First-principles data

Task: estimate the r²SCAN result for the (100) surface of Y3Co (Pnma) (6.9 Å film).
Answer: surface energy 1.10 J/m2

Task: estimate the PET-MAD-S 1.6 (machine-learned potential) result for a (11-20) slab of magnesium cadmium mercury telluride MgCd2Hg2Te5 (R3m) (9.2 Å thick layer).
Answer: surface energy 0.27 J/m2

Task: estimate the r2SCAN+SOC result for the intermetallic PdZn5 (010) surface (Cmmm) (5.8 Å thick layer) (remark: doubtful: it includes the strain energy of another functional's geometry).
Answer: surface energy 1.24 J/m2

Task: estimate the r²SCAN result for a (100) slab of barium gold phosphide Ba8Au2P (C2/m) (13.2 Å thick layer) (remark: doubtful: it includes the strain energy of another functional's geometry).
Answer: surface energy 0.22 J/m2

Q: What does r²SCAN give for the (11-20) surface of Nb2WTiC4 (R3m) (4.6 Å film)?
A: The surface energy is 3.29 J/m2.

Task: estimate the HSE06 result for the hexagonal barium bromide (10-10) surface (7.3 Å thick layer).
Answer: surface energy 0.18 J/m2

Q: What does r2SCAN+SOC give for a (100) slab of barium gold aluminum germanide BaAuAl2Ge (I4mm) (13.3 Å thick layer)?
A: The surface energy is 0.87 J/m2.

Task: estimate the HISS result for the Au2 P1 Rb1 Se4 (010) surface (I222) (12.0 Å thick layer) (remark: doubtful: it includes the strain energy of another functional's geometry).
Answer: surface energy 0.08 J/m2

Task: estimate the EAM (force field) result for the intermetallic Zr6PtPd (100) surface (I4/mmm) (7.0 Å thick layer).
Answer: surface energy 1.43 J/m2

Task: estimate the PET-OMat-S (machine-learned potential) result for the intermetallic SrCaAg (001) surface (C2/m) (21.7 Å thick layer).
Answer: surface energy 0.39 J/m2

Q: What does PBEsol give for the intermetallic Zr2Ag4Zn3 (001) surface (Fmmm) (6.7 Å thick layer)?
A: The surface energy is 1.34 J/m2.

Q: What does LDA give for the (100) surface of CoNiSi2 (P21) (8.8 Å film) (remark: doubtful: it includes the strain energy of another functional's geometry)?
A: The surface energy is 2.66 J/m2.

Q: What does MS-PBEl give for the As1 Pd2 Te1 (010) surface (P2_1/c) (16.1 Å thick layer) (remark: doubtful: it includes the strain energy of another functional's geometry)?
A: The surface energy is 0.67 J/m2.

Q: What does r2SCAN+D3(BJ) give for the intermetallic ScRuIn (110) surface (I4mm) (4.7 Å thick layer)?
A: The surface energy is 1.73 J/m2.

Task: estimate the PBEsol+D3(BJ) result for the Hg1 S3 Te2 Zn4 (11-20) surface (R3m) (4.1 Å thick layer).
Answer: surface energy 0.54 J/m2

Q: What does r2SCAN+SOC give for the As2 La3 S1 (100) surface (Immm) (8.5 Å thick layer)?
A: The surface energy is 1.20 J/m2.

Task: estimate the PBEsol+SOC result for the intermetallic VCoPtPd (100) surface (I-4m2) (3.7 Å thick layer).
Answer: surface energy 2.51 J/m2

Task: estimate the PBEsol result for a (11-20) slab of hafnium zirconium nitride HfZrN2 (P6_3/mmc) (7.9 Å thick layer).
Answer: surface energy 2.85 J/m2

Q: What does r²SCAN give for the intermetallic Mg3Y3IrZn2 (10-10) surface (P-62m) (12.3 Å thick layer)?
A: The surface energy is 1.14 J/m2.

Q: What does HSE12 give for a (110) slab of lead diselenide (PbSe2) (Pa-3) (5.1 Å thick layer) (remark: doubtful: it includes the strain energy of another functional's geometry)?
A: The surface energy is 0.19 J/m2.

Q: What does HSE06 give for the intermetallic TiV2Mo (110) surface (F-43m) (6.5 Å thick layer) (remark: doubtful: it includes the strain energy of another functional's geometry)?
A: The surface energy is 2.42 J/m2.

Q: What does r²SCAN give for the intermetallic Pt2Ni (001) surface (I4_1/amd) (17.1 Å thick layer)?
A: The surface energy is 2.40 J/m2.

Q: What does HSE06 give for the Cd1 Pb3 Se1 Te3 (010) surface (Cm) (4.4 Å thick layer)?
A: The surface energy is 0.13 J/m2.

Q: What does r²SCAN give for a (110) slab of hafnium platinum aluminum antimonide Hf2Pt2AlSb (I-42d) (6.6 Å thick layer)?
A: The surface energy is 1.92 J/m2.